compound; symmetry; system; method; result; lab value
rhombohedral SnHfN2; R-3m, #166; -; r2SCAN+rVV10; "density 9.73 g/cm³; energy above competing phases 375 meV/atom; cohesive energy 5.70 eV/atom"; -
monoclinic ScY2Rb3Se6; C2/m, #12; -; HSE06; theoretical least direct gap 3.17 eV; -
orthorhombic BiCa8Li2Na2Sb3O4; Pmmm, #47; -; r2SCAN+rVV10; "density 4.16 g/cm³; energy above competing phases 47 meV/atom; cohesive energy 4.15 eV/atom"; -
tetragonal VTaTiO6; P42nm, #102; -; r2SCAN+U; "largest atomic moment 1.52 μB; magnetisation 0.00 T; lead of parallel spins over the best other order -2 meV per magnetic atom"; -
InGeTe2; P21/c; (110) surface; r2SCAN+rVV10; ionization potential 4.36 eV; -
orthorhombic ThBe2B2O7; Pmn21, #31; -; r2SCAN+rVV10; net moment 0.00 μB per atom; -
tetragonal MnLa2BaSeS4; I4/mcm, #140; wavelength: 193; HSE06 with independent particles; "absorption coefficient at 193 nm on HSE06's bands 120.53 per μm; electronic permittivity by independent particles on HSE06's bands 6.09"; -
orthorhombic Hg2Ac; Imma, #74; -; PBEsol; bulk modulus 57 GPa; -
Ba(IO3)2·H2O; P-1; -; r2SCAN+rVV10; "density 4.82 g/cm³; energy above competing phases -6 meV/atom; cohesive energy 3.65 eV/atom"; Ba(IO3)2(H2O) (monoclinic, C2/c): density = 4.66 g/cm³
monoclinic SnZn16P12; C2/c, #15; temperature: 300; Boltzmann equation in PET-MAD, on a structure that the potential relaxed and DFT didn't; "free path beyond which half of the heat is carried at 300 K by the Boltzmann equation in a learned potential 2.7 nm; lattice thermal conductivity along a at 300 K by the Boltzmann equation in a learned potential 0.90 W/(m K); lattice thermal conductivity along b at 300 K by the Boltzmann equation in a learned potential 0.94 W/(m K); lattice thermal conductivity along c at 300 K by the Boltzmann equation in a learned potential 0.60 W/(m K)"; -
Ti3Ru2OsP3; Amm2; -; r2SCAN+rVV10; volume 13.6 Å³ per atom; -
tetragonal WNpO6; P4/nmm, #129; -; HSE06, on the structure from r2SCAN+U, of the electrons alone, at long wavelengths; "birefringence 0.204; refractive index 1.564"; -
orthorhombic Ti2ZrZn3N6; Cmc21, #36; -; r2SCANh; net moment 0.00 μB per atom; -
(20-21)-oriented hexagonal Hg3Ag surface; P-6m2, #187; -; r2SCAN; surface energy 0.28 J/m²; -
monoclinic Ni5CaO10; C2/m, #12; -; r2SCAN; "shear modulus 51 GPa; Young's modulus 129 GPa"; -
rhombohedral Al3BeAs3Te; R3m, #160; start: r²SCAN; G0W0 from r2SCAN; "least direct gap by G0W0 from r2SCAN 2.97 eV; excess of the least direct gap over the band gap by G0W0 from r2SCAN 0.55 eV"; -